DFT results

Au12CuIn3 [Amm2], neutral Au vacancy (site 5 of 7), 32-atom cell; hybrid DFT (HSE06); density of electronic states g(E) within roughly 0.4 eV on either side of the Fermi level 0.271 states/eV per atom
TiSi2 [No. 153], substitutional lithium impurity at the silicon site (LiSi), site fraction 1/18; DFT-PBEsol; density of electronic states g(E) within roughly 0.4 eV on either side of the Fermi level 0.506 states/eV per atom
MoSi2-type Ti2Pd, substitutional vanadium impurity at the palladium site, site fraction 1/9; hybrid DFT (HSE06); density of electronic states g(E) within roughly 0.4 eV on either side of the Fermi level 0.523 states/eV per atom; near-EF spin polarization 0.92 %; net spin magnetic moment per cell 3.753 μ_B; maximum spin magnetic moment on a single atom 2.567 μ_B
Hf3NbC4 [No. 65], neutral carbon self-interstitial (C_i), 32-atom supercell; r2SCAN+SOC; density of electronic states g(E) within roughly 0.4 eV on either side of the Fermi level 0.215 states/eV per atom
Ba2Ag3ZnAl4 [No. 115], neutral zinc monovacancy (VZn), 40-atom supercell; MS-PBEl; density of electronic states g(E) within roughly 0.4 eV on either side of the Fermi level 0.611 states/eV per atom
Sr2YRh4Sb3 [No. 115], neutral antimony monovacancy (VSb) (5-fold site), 30-atom supercell; HISS; density of electronic states g(E) within roughly 0.4 eV on either side of the Fermi level 0.432 states/eV per atom
4Hb-TaS2, substitutional tellurium impurity at the tantalum site (TeTa) (site 1 of 2), with 25% tellurium; rMGGAC; density of electronic states g(E) within roughly 0.4 eV on either side of the Fermi level 0.470 states/eV per atom
orthorhombic Cu2GeSe3 [No. 44], substitutional ruthenium impurity at the copper site (RuCu), site fraction 1/10; HSE12s; density of electronic states g(E) within roughly 0.4 eV on either side of the Fermi level 0.183 states/eV per atom
MoPd2 [I4/mmm], neutral Pd vacancy, 27-atom cell; optPBE-vdW; density of electronic states g(E) within roughly 0.4 eV on either side of the Fermi level 0.779 states/eV per atom
La2Pd2Au3 [No. 12], neutral interstitial boron (B_i), 28-atom supercell; hybrid DFT (HSE06); density of electronic states g(E) within roughly 0.4 eV on either side of the Fermi level 0.422 states/eV per atom
MgSc3Au2 [No. 123], neutral magnesium-on-scandium antisite (MgSc) (14-fold site), 54-atom supercell; vdW-DF-C09; density of electronic states g(E) within roughly 0.4 eV on either side of the Fermi level 0.882 states/eV per atom
PdNb2Se6 [No. 12]; DFT (r2SCAN); density of electronic states g(E) within roughly 0.4 eV on either side of the Fermi level 0.181 states/eV per atom
HfTiN [No. 12], neutral titanium-on-hafnium antisite (TiHf), 36-atom supercell; DFT (r2SCAN); density of electronic states g(E) within roughly 0.4 eV on either side of the Fermi level 0.637 states/eV per atom
ordered NbMo0.5W2.5 [No. 71]; hybrid DFT (HSE06); density of electronic states g(E) within roughly 0.4 eV on either side of the Fermi level 0.333 states/eV per atom; ΔH_mix relative to NbMo3 (Immm) and NbW3 (Immm) 11.05 meV per atom
ordered Ge1.25Si1.75C [No. 1], neutral germanium monovacancy (VGe) (site 1 of 5), 32-atom supercell; GFN1-xTB (tight binding); density of electronic states g(E) within roughly 0.4 eV on either side of the Fermi level 0.213 states/eV per atom
Sr8Pd5Au [I-4]; hybrid DFT (HSE06); density of electronic states g(E) within roughly 0.4 eV on either side of the Fermi level 0.422 states/eV per atom